First-principles data

orthorhombic InGaNAs [Pmm2]
functional: LDA
DOS within ~0.4 eV of E_F: 0.189 states/eV per atom

orthorhombic CsCuSe(100) [Cmcm], 8.2 Å thick layer
functional: r²SCAN+rVV10+SOC
VBM depth below vacuum: 2.86 eV

orthorhombic Cs2SnBrI3(100) [Immm], 8.6 Å thick layer
functional: AM05
EA: 2.97 eV

orthorhombic Y5Ga2Sn [Fmmm], neutral point defect V_{Y} (3-fold site), 32-atom cell, μ_i = μ_i(pure element)
functional: PET-OMat-S (machine-learned potential)
defect formation energy: 2.15 eV